* TiN(100) (clean surface), reaction SiMe2(C2H4CF3)(NMe2) → SiMe2(C2H4CF3)* + NMe2* (SiMe2(C2H4CF3)(NMe2) = (dimethylamino)dimethyl(3,3,3-trifluoropropyl)silane), surface cell area 1.16 nm²: r²SCAN+rVV10 (remark: this method missed its lab check on barriers) activation barrier from the adsorbed state 1.21 eV, transition-state energy referenced to the reactants at infinite separation -0.19 eV
* (101)-oriented α-cristobalite SiO2 capped with 4.9 NH2 per nm² of surface, reaction N-H* + Hf(MeCp)2Me(OMe) → N-Hf(MeCp)2Me* + MeOH (Hf(MeCp)2Me(OMe) = methoxo(methyl)bis(methylcyclopentadienyl)hafnium), surface cell area 1.63 nm²: rev-vdW-DF2//r²SCAN+rVV10 (remark: r2SCAN+rVV10 missed its lab check on barriers; the slab has a lower form; the surface is metastable, as it has a lower form) activation barrier from the adsorbed state 1.23 eV, transition-state energy referenced to the reactants at infinite separation 0.42 eV